First-principles data

crystal & space group & case & functional & result & observed \\
\hline
DyCr4Al8 & I4/mmm & - & r2SCAN+rVV10 & E_form -0.30 eV/atom & - \\
orthorhombic AgCuCa3(112) surface & Pmc2_1, No. 26 & - & r2SCAN+rVV10 & surface energy per unit area 0.78 J/m^2 & - \\
tetragonal Mo40B24P & P422, No. 89 & without spin polarization & r2SCAN & mean atomic volume 11.8 Å³/atom & - \\
tetragonal Pt2ThSi2(112) surface & P4/nmm, No. 129 & - & r2SCAN & workfunction 4.02 eV & - \\
monoclinic FeB2O4 & C2/c, No. 15 & - & r2SCAN & mean atomic volume 7.9 Å³/atom & - \\
delafossite silver indium oxide & R-3m, No. 166 & - & HISS & computed Eg (HISS) 2.43 eV; computed difference between the lowest direct and fundamental band gaps (E_dir − Eg) in HISS 0.99 eV & band gap = 1.9 eV (α, delafossite) \\
Ti5Si4 & Pnma & (010) surface & PBEsol & surface energy per unit area 2.09 J/m^2 & - \\
trigonal IrRu2O6 & P321, No. 150 & - & r2SCAN & E_form -1.03 eV/atom & - \\